Compound & Symmetry & System & Functional & Remark & Result \\
\hline
Ti$_4$FeRh$_5$ & #123 & - & r2SCAN & - & mean Bader basin volume (Ti) 9.4 Å³; mean Bader basin volume (Fe) 11.1 Å³; mean Bader basin volume (Rh) 19.2 Å³ \\
ZrNbMn$_2$ & #139 & - & r2SCAN & - & volume 17.4 Å³ per atom \\
YCuSnTe$_3$ & #63 & - & HSE06 & - & theoretical least direct gap 1.43 eV; theoretical band gap with spin-orbit coupling 0.78 eV; theoretical least direct gap with spin-orbit coupling 1.28 eV \\
CeMnSi & #129 & - & r2SCAN & - & states at the Fermi level per eV per atom of its element (Ce 5d) 0.24; states at the Fermi level per eV per atom of its element (Ce 4f) 0.47; states at the Fermi level per eV per atom of its element (Mn 3d) 0.20; states at the Fermi level per eV per atom of its element (Si 3p) 0.064 \\
TiV$_2$Ir & #40 & - & r2SCAN & - & log moment slope with log volume 11.6; hydrostatic bulk modulus 217 GPa \\
B2 Ir3 Zn1 & Pmma & - & r2SCAN & - & colour CIELAB (L*) 73; colour CIELAB (a*) -1; colour CIELAB (b*) 1; colour CIELAB (C*) 1 \\
HfRu$_4$Sn$_3$ & #139 & 119Sn Mössbauer resonance & r2SCAN & - & mean isomer shift against CaSnO3 or SnO2 1.28 mm/s \\
Sc$_2$Zr$_3$ & #166 & - & r2SCAN & - & net magnetic moment 0.00 μB per atom \\
Bi$_3$O$_4$At & #123 & - & r2SCAN shifted to the HSE06 gap & - & refractive index at long wavelengths 2.66; electronic permittivity 7.08; refractive index at 589 nm 2.97; birefringence at long wavelengths 0.176; birefringence at 589 nm 0.356; onset of direct absorption at 1 per μm 1.86 eV \\
Ba2Cu2P2Te2O13 & C2/c & - & r2SCAN shifted to the HSE06 gap & - & onset of direct absorption at 1 per μm 3.98 eV; theoretical onset above band gap 0.18 eV; onset of direct absorption at 10 per μm 5.18 eV; direct absorption at 589 nm 0.00 per μm; efficiency of an ideal solar cell 0.5 μm thick by direct absorption 0.0 % \\
Ba$_2$Nb$_2$O$_7$ & #12 & - & r2SCAN & - & hydrostatic bulk modulus 48.5 GPa \\
Ag$_2$TcBr$_6$ & #148 & - & r2SCAN+rVV10 & - & field gradient Vzz (Br) 26.4 ×10²¹ V/m²; field gradient's asymmetry (Br) 0.31; quadrupole coupling size (Br) 197 MHz; highest NQR line (Br) 100 MHz \\
ordered Mo$_3$Ge$_{0.75}$Si$_{0.25}$ & #47 & - & r2SCAN & - & states at the Fermi level per eV per atom of its element (Mo 4d) 0.56; states at the Fermi level per eV per atom of its element (Ge 4s) 0.009; states at the Fermi level per eV per atom of its element (Ge 4p) 0.11; states at the Fermi level per eV per atom of its element (Si 3p) 0.11 \\
ZnCN$_3$H$_6$I$_3$ & #1 & - & r2SCAN+rVV10 shifted to the HSE06 gap & - & refractive index at 589 nm (at 37° from a) 1.86; refractive index at 589 nm (at 20° from b) 1.94; refractive index at 589 nm (at 44° from c) 1.96 \\
C$_7$H$_6$CuN$_4$ & #63 & - & r2SCAN+rVV10 & - & elastic constant (C44) 6.3 GPa; elastic constant (C55) 25.1 GPa; elastic constant (C66) 3.6 GPa \\
SrAg$_3$Ni$_4$O$_{12}$ & #204 & - & r2SCAN+U & metallic, and in good metals electrons carry most of the heat & bulk over shear modulus 1.98; longitudinal sound speed 6.51 km/s; transverse sound speed 3.58 km/s; mean sound speed 3.99 km/s; Debye temperature 548 K; minimum lattice thermal conductivity 1.6 W/(m K) \\
UI2Br2 & C2/c & - & r2SCAN+rVV10 & - & band centre from the valence band top (filled shells, Br 4p) -3.23 eV \\
ordered Rb$_{0.5}$K$_{1.5}$MgSn & Pm & - & r2SCAN & - & energy above hull 3 meV/atom; cohesive energy 1.90 eV/atom; density 2.52 g/cm³; formation energy with spin-orbit coupling -0.242 eV/atom \\
ZrMn$_2$Ga$_5$ & #139 & - & r2SCAN & - & field gradient Vzz (Zr) 0.51 ×10²¹ V/m²; field gradient's asymmetry (Zr) 0.00; quadrupole coupling size (Zr) 2.15 MHz; highest NQR line (Zr) 0.646 MHz; field gradient Vzz (Mn) 3.98 ×10²¹ V/m²; field gradient's asymmetry (Mn) 0.00 \\
TiMnAu6 & C2/m & - & r2SCAN & - & net magnetic moment 0.58 μB per atom \\
Y$_2$CuGe$_4$ & #38 & - & r2SCAN & - & field gradient Vzz (Cu) 0.39 ×10²¹ V/m²; field gradient's asymmetry (Cu) 0.06; quadrupole coupling size (Cu) 2.05 MHz; highest NQR line (Cu) 1.03 MHz \\
Y$_3$NiAl$_3$Sn$_2$ & #189 & - & r2SCAN & - & nearest neighbours (Ni–Al) 2.65 Å; nearest neighbours (Y–Ni) 2.79 Å; nearest neighbours (Al–Sn) 2.93 Å \\
SnP$_2$O$_6$ & #61 & - & r2SCAN+rVV10 & - & theoretical least direct gap 4.06 eV; theoretical band gap with spin-orbit coupling 4.05 eV \\
Ca$_2$Cu$_3$P$_4$ & #72 & - & r2SCAN & - & interband ε2 (3 eV) 9.2; interband ε2 (5 eV) 9.4 \\
Cu$_3$(PO$_4$)$_2$ & #164 & - & r2SCAN & - & magnetisation 0.20 T \\
HfCuAl & #44 & - & r2SCAN & - & volume 16.3 Å³ per atom \\
NiPd6Zn5 & Cmmm & - & r2SCAN & - & log moment slope with log volume 2.15; hydrostatic bulk modulus 162 GPa \\
W2RuB2 & Pnnm & - & r2SCAN & - & electrons per atom (filled shells, W 5d) 4.9; band centre from the Fermi level (filled shells, W 5d) -4.01 eV; electrons per atom (filled shells, Ru 4d) 7.2; band centre from the Fermi level (filled shells, Ru 4d) -3.61 eV; electrons per atom (filled shells, B 2p) 2.5; band centre from the Fermi level (filled shells, B 2p) -5.74 eV \\
KAlF$_4$ & #127 & - & r2SCAN shifted to the HSE06 gap & - & refractive index at 589 nm (across c) 1.39; refractive index at 589 nm (along c) 1.38 \\
Na$_2$Mg$_3$F$_8$ & #12 & - & r2SCAN & - & field gradient Vzz (Na) -0.46 ×10²¹ V/m²; field gradient's asymmetry (Na) 0.05; quadrupole coupling size (Na) 1.15 MHz; highest NQR line (Na) 0.576 MHz \\
Ba$_3$Ga$_8$ & #71 & - & r2SCAN & - & states at the Fermi level per eV per atom of its element (Ba 5d) 0.38; states at the Fermi level per eV per atom of its element (Ga 4s) 0.027; states at the Fermi level per eV per atom of its element (Ga 4p) 0.31 \\
Y$_4$PTe$_2$S & #10 & - & r2SCAN+rVV10 & - & plasma frequency 3.36 eV; rms Fermi velocity 5.62 ×10⁵ m/s; resistivity times mean free path 25.6 ×10⁻¹⁶ Ω m²; lowest plasma frequency 2.26 eV; highest plasma frequency 3.90 eV; resistivity times mean free path along best axis 19.6 ×10⁻¹⁶ Ω m² \\